Calculations on NaBiSe2 (space group R-3m) with r2SCAN+rVV10 yield a magnetic moment of 0.00 μB/atom.